Computed values

Within DD-PBE0 on HSE06 geometries, the zinc–fluorine complex (Zn(Si)–F(i)) in silicon (Si) (charge 0, spin 1/2, about Cs symmetry, nucleus: Si with 4 Si at 2.35 to 2.36 Å, 6.09 Å from the atom with the most spin, mean of 2 alike) is found to have a Voronoi spin population of the atom of 0.025 electrons. Iron at an interstitial site (Fe(i)) in 4H-silicon carbide (4H polytype, charge -1, spin 1/2, about C1 symmetry, nucleus: Si with 4 C at 1.88 to 2.00 Å and 1 Fe at 2.22 Å, 2.22 Å from the atom with the most spin) was studied in r2SCAN on HSE06 geometries, where its Voronoi spin population of the atom equals 0.006 electrons. Within DD-PBE0 on HSE06 geometries, titanium on the hafnium site (TiHf) in monoclinic hafnium oxide (space group P21/c) (charge +1, spin 1/2, about C1 symmetry, nucleus: Hf with 7 O at 2.03 to 2.23 Å, 2.23 Å from the atom with the most spin) is found to have a Voronoi spin population of the atom of -0.010 electrons.